When a surface Al atom (bonded to 8 Ni and 6 Al, and to N of the adsorbate; 2.0 Å below the adsorbate-free surface's top heavy atom) beside adsorbed atomic N on NiAl(110) (clean surface) (adsorbed at a surface density of 1.08 × 10¹⁴ per cm²) is calculated with r2SCAN ΔSCF on r2SCAN+rVV10 geometries (remark: its lab check passed, but had no case like this; a bond of the surface opens), the core-level Al 2p3/2 binding-energy shift (relative to the substrate's own line) is 0.43 eV, the initial-state part of the Al 2p3/2 shift (relative to the substrate's own line) is 0.41 eV and the final-state (screening) part of the Al 2p3/2 shift (relative to the substrate's own line) is 0.02 eV. When a surface Al atom (bonded to 5 O, and to N of the adsorbate; 1.9 Å below the adsorbate-free surface's top heavy atom) beside intact adsorbed MeNH2 on amorphous Al2O3 with 7.2 OH per nm² (coverage 0.90 per nm²) is calculated with PBEsol ΔSCF on r2SCAN+rVV10 geometries (remark: one small patch, and a learned potential made the glass; the surface is metastable, as it has a lower form), the core-level Al 2p3/2 binding-energy shift (relative to the substrate's own line) is 0.51 eV. We ran RPBE ΔSCF on r2SCAN+rVV10 geometries on a surface Al atom (bonded to 6 Ru and 3 Al, and to 2 C and Ru of the adsorbate; 0.1 Å below the adsorbate-free surface's top heavy atom) beside intact adsorbed tricarbonyl(1,3-cyclohexadiene)ruthenium on RuAl(110) (clean surface) (adsorbed at a surface density of 1.00 × 10¹⁴ per cm²) (remark: its lab check passed, but had no case like this) and found that its core-level Al 2p3/2 binding-energy shift (relative to the substrate's own line) is 0.74 eV. When an Al atom (in AlCl2; bonded to 2 Cl, and to 2 F of the surface) of reacted AlCl3 (split into AlCl2 (on Al and F) and Cl (on Al)) on F-covered AlN(0001) (3 F per 4 topmost Al) (adsorbed at a surface density of 1.00 × 10¹⁴ per cm²) is calculated with PBEsol ΔSCF on r2SCAN+rVV10 geometries (remark: not checked against measurements; the slab has an unscreened polarization field; other products may be lower), the core-level Al 2p3/2 binding-energy shift (relative to Al bonded to 3 Cl in gaseous AlCl3) is -0.13 eV. We ran HSE06 ΔSCF on r2SCAN+rVV10 geometries on an Al atom (in C2H6Al; bonded to 2 C, and to 2 O of the surface) of the adsorbed product of the step O-H* + AlMe3 → O-AlMe2* + CH4 on am-Ta2O5 with a surface OH concentration of 4.7 per nm² (adsorbed at a surface density of 0.79 × 10¹⁴ per cm²) (remark: not checked against measurements; one small patch, and a learned potential made the glass; the surface is metastable, as it has a lower form; the product may have lower forms) and found that its core-level Al 2p3/2 binding-energy shift (relative to Al bonded to 3 C in gaseous AlMe3) is -2.16 eV.